r2SCAN predicts that an O atom (bonded to 2 In and 1 Ga; 3.26 Å from the defect) at an O vacancy (charge 0; the missing O was bonded to 3 In and 1 Ga; nearest metals In at 1.7 Å, In at 2.3 Å, Ga at 2.5 Å, Ga at 2.8 Å and In at 2.8 Å) in amorphous multicomponent oxide with In, Ga and Zn cations in a mole ratio of 2:3:1 (remark: not checked against measurements; a learned potential made the glass; with the core hole its sign may differ) has an initial-state oxygen 1s core-electron binding energy minus its mean value in the film without defects of -0.34 eV and an initial-state O 1s core-level binding energy shift relative to the same atom in the defect-free structure of -0.20 eV. r2SCAN predicts that an O atom (bonded to 2 In and 2 Ga; 3.51 Å from the defect) at an O vacancy (charge 0; the missing O was bonded to 1 In, 1 Ga and 2 Zn; nearest metals Zn at 1.7 Å, In at 1.7 Å, Zn at 1.8 Å, Ga at 2.4 Å and Ga at 3.6 Å) in amorphous multicomponent oxide with In, Ga and Zn cations in a mole ratio of 1:4:1 (remark: not checked against measurements; a learned potential made the glass; with the core hole its sign may differ) has an initial-state oxygen 1s core-electron binding energy minus its mean value in the film without defects of 0.23 eV and an initial-state O 1s core-level binding energy shift relative to the same atom in the defect-free structure of -0.16 eV. r2SCAN predicts that an O atom (bonded to 3 Ga; 3.05 Å from the defect) at interstitial H (charge -1; as a hydroxyl; nearest metals Ga at 2.4 Å, Zn at 2.4 Å, Zn at 2.5 Å, Ga at 3.0 Å and Ga at 3.4 Å) in amorphous Ga-Zn mixed oxide with a molar Ga-to-Zn ratio of 2:1 (remark: not checked against measurements; a learned potential made the glass; metals trap two of the electrons; includes a lasting rearrangement of the glass; without the cell's charged background, about 0.2 eV higher per unit of positive charge; with the core hole its sign may differ) has an initial-state oxygen 1s core-electron binding energy minus its mean value in the film without defects of 0.74 eV and an initial-state O 1s core-level binding energy shift relative to the same atom in the defect-free structure of 0.15 eV. r2SCAN gives an O atom (bonded to 1 In, 2 Ga and 1 Zn; to 1 In, 1 Ga and 2 Zn without the defect; 3.15 Å from the defect) at an O vacancy (charge +2; the missing O was bonded to 2 In and 1 Ga; nearest metals Ga at 2.3 Å, In at 2.5 Å, Zn at 2.6 Å, In at 2.9 Å and Zn at 3.2 Å) in melt-quenched amorphous InGaZnO4 (quench rate 3 K/ps) (remark: not checked against measurements; a learned potential made the glass; includes a lasting rearrangement of the glass; without the cell's charged background, about 0.2 eV higher per unit of positive charge; with the core hole its sign may differ) an initial-state oxygen 1s core-electron binding energy minus its mean value in the film without defects of 0.39 eV and an initial-state O 1s core-level binding energy shift relative to the same atom in the defect-free structure of 0.51 eV.